First-principles data

NiPt2Ag in R-3m | DFT (r2SCAN) | heat of formation: -0.09 eV atom⁻¹